Calculated properties

| formula | space group | system | theory | remark | result |
|---|---|---|---|---|---|
| Al3 Cu2 Pt3 | P4mm, no. 99 | Cd(Cu) (next to 8 Al and 4 Pt), 1 in 8 | r2SCAN+rVV10 | - | density of states within about 0.4 eV of the Fermi level 0.352 states/eV per atom |
| In1 Pd1 Ti2 | P4/mmm, no. 123 | Ag(Pd), 1 in 8 | PBEsol | - | density of states within about 0.4 eV of the Fermi level 1.159 states/eV per atom |
| B2 PdCu | Pm-3m | Si substituting for Cu, 1 in 16 | r2SCAN | - | density of states within about 0.4 eV of the Fermi level 0.513 states/eV per atom |
| Cu1 Ir2 La2 | C2/m, no. 12 | Hf(La), 1 in 12 | vdW-DF2 | - | density of states within about 0.4 eV of the Fermi level 0.622 states/eV per atom |
| Pt7 Si2 Zn1 | I4/mmm, no. 139 | Ag(Pt) (11-fold site), 1 in 21 | r2SCAN | - | density of states within about 0.4 eV of the Fermi level 0.354 states/eV per atom |
| Ge2 Ni1 Si2 Ti3 | Pm, no. 6 | - | optB88-vdW | - | density of states within about 0.4 eV of the Fermi level 0.614 states/eV per atom |
| As1 Co3 O8 | R-3m, no. 166 | Bi(As), 1 in 4 | r2SCAN | - | density of states within about 0.4 eV of the Fermi level 0.449 states/eV per atom; spin polarisation near the Fermi level -78.66 %; net spin moment of the cell 8 μB; largest spin moment on one atom 0.516 μB |
| P3 Ti4 | I-43d, no. 220 | neutral P(i), 28-atom cell | HSE06 | - | density of states within about 0.4 eV of the Fermi level 0.472 states/eV per atom |
| Cu1 S4 Ta2 | P3m1, no. 156 | - | LDA | - | density of states within about 0.4 eV of the Fermi level 0.404 states/eV per atom |
| Au5 In3 | Cmcm, no. 63 | - | HSE06 | - | density of states within about 0.4 eV of the Fermi level 0.264 states/eV per atom |
| Cr2 Ge1 Se6 V1 | R3, no. 146 | neutral H(i), 40-atom cell | r2SCAN | - | density of states within about 0.4 eV of the Fermi level 0.320 states/eV per atom; spin polarisation near the Fermi level 32.96 %; net spin moment of the cell 29.82 μB |
| Hf3 In1 Rh4 | R-3m, no. 166 | neutral V(Hf) (14-fold site), 32-atom cell | r2SCAN+rVV10 | - | density of states within about 0.4 eV of the Fermi level 0.627 states/eV per atom |
| In1 N1 Ti3 | Cmmm, no. 65 | neutral V(N), 30-atom cell | PBEsol | - | density of states within about 0.4 eV of the Fermi level 0.762 states/eV per atom |
| cubic perovskite strontium ferrate(IV) | Pm-3m, no. 221 | Ge(Fe), 12.5% Ge | PBEsol | - | density of states within about 0.4 eV of the Fermi level 0.257 states/eV per atom; spin polarisation near the Fermi level -34.90 %; net spin moment of the cell 24.14 μB; largest spin moment on one atom 2.746 μB |
| Al3 Cu1 Si2 Zr3 | P31m, no. 157 | Pb(Al), 1 in 9 | PBEsol | - | density of states within about 0.4 eV of the Fermi level 0.421 states/eV per atom |
| S3 Se1 Sn1 Ta1 | P3m1, no. 156 | N(S) (site 2 of 3), 1 in 12 | HISS | - | density of states within about 0.4 eV of the Fermi level 0.224 states/eV per atom |
| La4SnSb2 | I-42d | In substituting for Sn, 1 in 4 | r2SCAN | - | density of states within about 0.4 eV of the Fermi level 0.850 states/eV per atom |
| MnCoPdNi | P42/mmc | neutral Mn-on-Co antisite, 32-atom cell | r2SCAN | - | density of states within about 0.4 eV of the Fermi level 0.593 states/eV per atom; spin polarisation near the Fermi level -40.78 %; net spin moment of the cell 54.01 μB; largest spin moment on one atom 3.760 μB |
| Al2 In1 Y5 | Fmmm, no. 69 | - | r2SCAN | - | density of states within about 0.4 eV of the Fermi level 0.912 states/eV per atom |
| Pt3NiSe8 | R-3m | Cl substituting for Se (next to 3 Pt), 1 in 32 | r2SCAN | - | density of states within about 0.4 eV of the Fermi level 0.249 states/eV per atom |
| Ca1 Co2 Ge1 Si1 | I4mm, no. 107 | - | r2SCAN+rVV10 | - | density of states within about 0.4 eV of the Fermi level 0.436 states/eV per atom |
| NpO | Fm-3m | - | r2SCAN | doubtful | density of states within about 0.4 eV of the Fermi level 0.856 states/eV per atom; spin polarisation near the Fermi level 42.27 % |
| ordered Hf0.5Ti0.5Zn | Fm-3m, no. 225 | neutral V(Zn), 32-atom cell | WC | - | density of states within about 0.4 eV of the Fermi level 0.764 states/eV per atom |
| Al1 Ca3 O1 | Pm-3m, no. 221 | - | PBEsol | - | density of states within about 0.4 eV of the Fermi level 0.556 states/eV per atom |
| Ag5Al7 | Pm | neutral Ag vacancy (site 3 of 4), 24-atom cell | r2SCAN+SOC | - | density of states within about 0.4 eV of the Fermi level 0.287 states/eV per atom |
| Ag1 Pt5 Si1 | P4/mmm, no. 123 | - | HSE06 | - | density of states within about 0.4 eV of the Fermi level 0.540 states/eV per atom |
| In5 N1 P3 Sb1 | Cm, no. 8 | - | MGGAC | - | density of states within about 0.4 eV of the Fermi level 0.070 states/eV per atom |
| ZrWMo2S8 | P-6m2 | neutral S vacancy (site 4 of 4), 36-atom cell | HISS+SOC | - | density of states within about 0.4 eV of the Fermi level 0.124 states/eV per atom |
| As3 Ga1 Ir4 La2 | P-4m2, no. 115 | neutral V(Ir) (site 3 of 3), 30-atom cell | r2SCAN | - | density of states within about 0.4 eV of the Fermi level 0.513 states/eV per atom |
| Lu1 O4 W1 | C2/c, no. 15 | - | BEEF-vdW | - | density of states within about 0.4 eV of the Fermi level 0.486 states/eV per atom |
| Cu1 Ru1 Y1 | C2/m, no. 12 | Ti(Y), 1 in 12 | PBEsol | - | density of states within about 0.4 eV of the Fermi level 0.714 states/eV per atom |
| Ca2Zn2Bi3 | P-1 | neutral Ca-on-Zn antisite (site 2 of 2), 28-atom cell | PBEsol | - | density of states within about 0.4 eV of the Fermi level 0.159 states/eV per atom |